triclinic Cl3N3Ti (space group P-1), neutral missing titanium atom (v_Ti), 28-atom cell, from the pure elements | DFT (LDA) (remark: doubtful: it includes the strain energy of another functional's geometry) | E_form: 10.39 eV
hexagonal AsN2PV4 (space group P-6m2) | DFT-r2SCAN | formation energy per atom: -0.92 eV/atom
tetragonal Cu4PdZn5 (space group P4/mmm), (110)-oriented surface, 8.3 Å film | DFT-r2SCAN (remark: doubtful: the cells may differ in a second way, such as a distortion that only some of them made, so their differences needn't come from the stated change) | work function Φ: 4.72 eV
orthorhombic Al4CuNi3Rh4 (space group Amm2) | N12 (remark: doubtful: it relaxed to a cell whose proportions differ from the given one's by over 8%) | average volume per atom: 14.3 Å³ per atom
HfNiAl5 (space group P4/mmm), Zr substituting for Hf, 1 in 4 | HISS | near-Fermi-level density of states (DOS, window half-width ≈ 0.4 eV): 0.280 states/eV per atom
tetragonal Ta4TiW5 (space group P4/mmm) | r2SCAN+SOC | near-Fermi-level density of states (DOS, window half-width ≈ 0.2 eV): 0.924 states/eV per atom
tetragonal FeMnNi6 (space group P4/mmm) | DFT-r2SCAN | C13: 158.1 GPa | C33: 284.2 GPa | C44: 149.8 GPa | largest local spin magnetic moment μ_spin: 3.619 μ_B | VRH Poisson's ratio: 0.274
orthorhombic Br2IV (space group Cmcm), neutral missing bromine atom (Va_Br), 32-atom cell | r2SCAN+D3(BJ)-ATM | near-Fermi-level density of states (DOS, window half-width ≈ 0.4 eV): 0.398 states/eV per atom | spin polarisation in the vicinity of the Fermi level: 99.68 % | net spin magnetic moment per cell: 17 μ_B | largest local spin magnetic moment μ_spin: 2.124 μ_B
monoclinic Cu2H3KO10Se2 (space group C2/m) | OFR2 | largest local spin magnetic moment μ_spin: 0.655 μ_B
CoPt4Cu5 (space group P-1) | DFT-r2SCAN | unit-cell edge length a: 4.468 angstrom | cell parameter along the b axis: 5.254 angstrom | c: 6.079 angstrom | density: 14.61 g cm⁻³ | avg. NN distance rNN: 2.579 angstrom | minimum atomic pair distance r_min: 2.567 angstrom
MgHgS2 (space group Pna21), (010) surface, 4.1 Å film | DFT-HSE06 | calculated Eg^dir: 3.370 eV
SrMoNiP2 (space group I-4m2), (100) surface, 3.9 Å film | DFT-r2SCAN | E_surf: 1.22 J/m^2
tetragonal FeIr2Pt (space group I-4m2) | DFT-r2SCAN | magnetic moment: 0.91 μB per atom
triclinic Mo2O4Zn (space group P-1) | DFT-HSE06 | near-Fermi-level density of states (DOS, window half-width ≈ 0.4 eV): 0.138 states/eV per atom
tetragonal OSeZn2 (space group I-42d), sulfur at the selenium position (S_Se), 1 in 8 | PET-OMat-S+D3(BJ) (machine-learned potential) | ΔE_sub: -0.49 eV
tetragonal FeO6Pb2Ta (space group I4/m), (100)-oriented surface, 11.2 Å film | DFT-HSE06 (remark: not the ground state) | largest local spin magnetic moment μ_spin: 4.048 μ_B
tetragonal Co2Fe11Ni2Pt (space group P4/mmm), middle pair | DFT-HSE06 (remark: doubtful: it includes the strain energy of another functional's geometry) | defect pairing energy (negative when pairing is favourable): 0.460 eV
trigonal Al3MnSc3Si2 (space group P31m), neutral silicon antisite on the aluminum site (Si_Al), 27-atom cell | DFT-PBEsol (remark: not the ground state) | near-Fermi-level density of states (DOS, window half-width ≈ 0.4 eV): 0.531 states/eV per atom | spin polarisation in the vicinity of the Fermi level: -42.11 % | net spin magnetic moment per cell: 3.159 μ_B | largest local spin magnetic moment μ_spin: 1.634 μ_B
trigonal CsRhSe2 (space group P-3m1) | r2SCAN+D3(BJ)-ATM | directional harmonic mean hole mass ⟨1/mh*⟩⁻¹: 1.227 m_0
monoclinic As2B5N3 (space group Cm), silicon at the arsenic position (Si_As) (site 1 of 2), 1 in 6 | r2SCAN+D3(BJ)+SOC (remark: doubtful: it includes the strain energy of another functional's geometry) | ΔE_sub: -0.59 eV
hexagonal Ni3Sc2Si (space group P63/mmc) | DFT-HSE06 | near-Fermi-level density of states (DOS, window half-width ≈ 0.4 eV): 0.341 states/eV per atom
triclinic C3Nb2Ru2 (space group P-1) | DFT-HSE06 | near-Fermi-level density of states (DOS, window half-width ≈ 0.4 eV): 0.281 states/eV per atom
trigonal Al2N2Ti3V (space group P3m1), (11-20)-oriented surface, 5.9 Å film | DFT-r2SCAN | work function Φ: 3.40 eV
monoclinic S2SeTe2Zn5 (space group Cm) | DFT-PBEsol | bulk modulus B: 62 GPa
trigonal Pt3S5Se5Zr2 (space group P3m1), tellurium at the selenium position (Te_Se) (site 5 of 5), 1 in 15 | HSEsol | calculated widest band gap in the vicinity of the Fermi level: 0.544 eV | calculated energy gap between occupied and unoccupied states: 0.544 eV
LaGaGe (space group P3m1) | DFT-r2SCAN | unit-cell edge length a: 4.225 angstrom | c: 4.604 angstrom
cubic CoMo6Rh (space group Pm-3) | DFT (LDA) (remark: doubtful: it includes the strain energy of another functional's geometry) | formation energy referenced to the Pm-3n phases of Mo3Rh and Mo3Co: 8.016 meV per atom
trigonal Al2O6PbZr (space group P-3m1), (10-10)-oriented surface, 6.0 Å film | DFT-HSE06 | electron affinity χ: 2.59 eV
monoclinic GeMgO3 (space group P21/m), ultrathin sheet, 1 layer | rev-vdW-DF2 | electron affinity χ: 4.53 eV
Pt6Pd2B (space group Fm-3m), Al substituting for Pt, 1 in 24 | DFT-PBEsol | ΔE_sub: -2.24 eV
cubic Ba2CoO6U (space group Fm-3m) | optB86b-vdW+U+SOC (remark: doubtful) | near-Fermi-level density of states (DOS, window half-width ≈ 0.4 eV): 0.409 states/eV per atom
Ti2NiAl (space group P4/mmm) | HSEsol | near-Fermi-level density of states (DOS, window half-width ≈ 0.4 eV): 0.754 states/eV per atom